Computed values

Compound	Symmetry	Case	Functional	Remark	Result	experiment
SmFe4Co	P-6m2	(21-31) surface	DFT-r2SCAN	-	surface energy 2.03 J/m2	-
rhombohedral ZnAl10O16	R3m	-	DFT-r2SCAN	-	bulk modulus 212 GPa	-
(010)-oriented monoclinic HoTaO4 surface	C2/c	-	DFT-r2SCAN	4f levels left out	semilocal electron affinity 3.29 eV; semilocal ionisation energy 7.93 eV	-
L21 Ni2MnGa	-	-	DFT-r2SCAN	-	largest atomic moment 3.65 μB; magnetisation 1.15 T; size of the spin polarisation at Fermi level 57 %; lead of parallel spins over the best other order 40 meV per magnetic atom	ordered moment = 2.27 μB (for Mn, 230 K, Mn on Mn site), saturation magnetisation = 0.603 T (Heusler, 290 K)
(110)-oriented orthorhombic Pd2B surface	Pnnm	-	DFT-r2SCAN	-	work function 4.34 eV	-
Ni4B3	Pnma	(101) surface, no spin	DFT-r2SCAN	-	surface energy 2.33 J/m2	-
monoclinic Ni2GeSi	P2_1/m	-	DFT-r2SCAN	-	volume 12.6 Å³/atom	-
hexagonal Nb3Te4	P6_3/m	-	DFT-HSE06	-	calculated band gap 0.00 eV	band gap = 0 eV (Nb3Te4 type, a metal, no gap)
(10-12)-oriented hexagonal Ti4SnC3 surface	P6_3/mmc	-	r²SCAN+rVV10	-	surface energy 2.31 J/m2	-
Lu2CSe	R-3m	-	DFT-r2SCAN	-	shear modulus 84 GPa; Young's modulus 202 GPa	-
Cd16Zn7SnSe16S8	Pm	-	HSEsol	-	calculated band gap with spin-orbit coupling 1.17 eV; density 5.35 g/cm³; energy above competing phases 45 meV/atom	-
(10-12)-oriented hexagonal ScPtSn surface	P-62c	-	DFT-r2SCAN	-	surface energy 1.22 J/m2	-